Calculated properties

Formula & Symmetry & Case & Theory & Result \\
\hline
ScPtGa & P6₃/mmc, hexagonal & lattice parameters set to TiPtGa values & r²SCAN+SOC & near-Fermi-level density of states (DOS, window half-width ≈ 0.2 eV) 0.369 states/eV per atom \\
PtNi2 & Cmcm & - & WC & near-Fermi-level density of states (DOS, window half-width ≈ 0.2 eV) 1.500 states/eV per atom; near-E_F spin polarization -64.97 %; maximum atom-resolved spin moment 0.748 μ_B \\
Pt₃CuAl₂ & P3m1, trigonal & lattice parameters set to Ag₃CuAl₂ values & OFR2 & near-Fermi-level density of states (DOS, window half-width ≈ 0.2 eV) 0.515 states/eV per atom \\
Mg₃Sc₂Fe & P4/mmm, tetragonal & - & DFT (LDA) & near-Fermi-level density of states (DOS, window half-width ≈ 0.2 eV) 0.469 states/eV per atom \\
Zr2NbMoC3 & R3m & on the lattice of Ta2NbMoC3 & DFT-HSE06 & near-Fermi-level density of states (DOS, window half-width ≈ 0.2 eV) 0.327 states/eV per atom \\
MgPt₄PdSb & P4/mmm, tetragonal & - & r²SCAN+SOC & near-Fermi-level density of states (DOS, window half-width ≈ 0.2 eV) 0.373 states/eV per atom \\
C49 HfGe₂ & - & +1.5% biaxial strain in (001), no Poisson relaxation & HISS & near-Fermi-level density of states (DOS, window half-width ≈ 0.2 eV) 0.242 states/eV per atom; strain energy per atom 6.792 meV per atom; average in-plane normal stress (+ tensile, − compressive) 4.045 GPa \\
Zr₃SSeTe₄ & P3m1, trigonal & +1% biaxial strain parallel to (0001) & HSE03+SOC & near-Fermi-level density of states (DOS, window half-width ≈ 0.2 eV) 0.128 states/eV per atom \\